DFT-PBEsol predicts that SiTeO4 (#65) has a D_calc of 5.551 g/cm3, an average nearest-neighbour interatomic distance of 1.866 Å, a cell parameter a of 6.661 Å, a b of 6.687 Å, a lattice parameter c of 2.951 Å and a ⟨d⟩ from the Si site to its 6 NNs of 1.835 Å.
DFT-PBE gives Tl6VNbO8 (#38) a D_calc of 7.087 g/cm3, an average nearest-neighbour interatomic distance of 2.093 Å, a cell parameter a of 11.13 Å, a b of 8.441 Å, a lattice parameter c of 7.471 Å and a ⟨d⟩ from the V site to its 4 NNs of 1.739 Å.
DFT-PBE gives CaFeO2 (#123) a calculated bandgap of 0.00 eV.
DFT-PBEsol gives MgCd2Mn3Te6 (#123) (pressure: 3 GPa) a volume per atom of 23.5 Å3/atom.